[DFT (r2SCAN)] Cd4SbP3 in Pc, No. 7: compression modulus = 60 GPa